First-principles data

Within r²SCAN+rVV10, CdHfN2 [I4_1/amd] is found to have a hole effective mass (harmonic mean over directions) of 0.582 m_0.
KNa3O2 [P-4m2] was studied in DFT (PBEsol) (remark: doubtful), where its hole effective mass (harmonic mean over directions) equals 4.240 m_0.
Na2RaSnSe4 [I-42m] was studied in PBEsol+SOC (remark: doubtful), where its hole effective mass (harmonic mean over directions) equals 0.457 m_0.
KBiSe2 [R3m] was studied in r²SCAN+D3(BJ)-ATM, where its hole effective mass (harmonic mean over directions) equals 1.260 m_0.
Within DFT (r2SCAN), BiGaF6 [R-3] is found to have a hole effective mass (harmonic mean over directions) of 2.206 m_0, a Hill shear modulus of 20.64 GPa, a polycrystalline Young's modulus (Hill) of 46.14 GPa, an elastic tensor component C11 of 41.13 GPa and an elastic tensor component C12 of -7.16 GPa.
Within TASK, MgCdO2 [R3m] (remark: doubtful) is found to have a hole effective mass (harmonic mean over directions) of 1.073 m_0.
Ti2Pt2GaSb [I-42d] was studied in DFT (LDA), where its hole effective mass (harmonic mean over directions) equals 0.889 m_0.
Within DFT (r2SCAN), Al3Ga5C2O8 [P1] (remark: doubtful) is found to have a hole effective mass (harmonic mean over directions) of 6.740 m_0.